First-principles data

ordered Ge0.25Si0.75O2 in P321 / rigid-ion Morse (force field) / total energy with respect to the P3-ordered phase 1.380 meV atom⁻¹